Simulation summary

rev-vdW-DF2 run on TiMo3S8 (P-6m2), -2% biaxial strain in the (0001) plane (remark: doubtful: the average over energy may be far from the value at the Fermi level itself, and can even change the other way) finished: DOS within ~0.4 eV of E_F = 0.139 states/eV per atom
r2SCAN run on manganese gallate (Fd-3m, cubic) finished: largest atomic spin magnetic moment = 4.363 μ_B [experiment: ordered moment 3.6 μB (cubic, for Mn, 4.2 K)]
PBEsol run on KSrHfBiO6 (F-43m, cubic), +2.25% biaxial strain in the (001) plane, other dimensions held (remark: doubtful) finished: hole eff. mass (directional harmonic avg.) = 1.377 m_0
MS2 run on CsCl-type TiCu finished: mean Fermi speed = 3.887 10⁵ m/s, largest atomic spin magnetic moment = 0.642 μ_B
PBE run on lithium sodium arsenide (Li2NaAs) (Fm-3m, cubic) finished: lowest zone-centre optic mode frequency (negative when imaginary) = 146.8 cm^-1, ε_∞ (isotropic average) = 8.094, zero-frequency electronic refractive index (directional average) = 2.845, linear birefringence (e-ray index minus o-ray index) = 0.000
PBE run on RuO2 (P42/mnm) (remark: without LO-TO splitting) finished: maximum zone-center phonon frequency (no LO-TO splitting) = 680 cm^-1 [experiment: highest zone-centre phonon 716 cm⁻¹ (rutile, single crystal, B2g, highest of Raman-active modes only, Raman scattering)]
PBEsol run on In2Ga2SSe3 (P3m1, trigonal), +2% biaxial strain in the (0001) plane, other dimensions held finished: hole eff. mass (directional harmonic avg.) = 0.368 m_0
PBEsol run on β-MoSi2 (P6222) (remark: doubtful: the gap is so narrow that the bands may be crossed or inverted) finished: computed band gap E_g = 0.04 eV
PBEsol run on SnC2O6 (C2) finished: ΔH_f = -1.14 eV atom⁻¹
HSE06@PBE run on As2Te3, sheet, +4.8% biaxial strain in its plane finished: computed band gap E_g = 0.63 eV
PBE run on Fe2Co3Ni intermetallic (Cm, monoclinic), +2.25% biaxial strain in the (100) plane finished: computed band gap E_g = 0.00 eV
CHGNet 0.3.0+D3(BJ) (machine-learned potential) run on cadmium gallium tin oxide (CdGa2SnO6) (P-3m1, trigonal), +2% biaxial strain in the (0001) plane, other dimensions held finished: strain energy = 8.849 meV atom⁻¹, average in-plane stress (tensile positive) = 5.816 GPa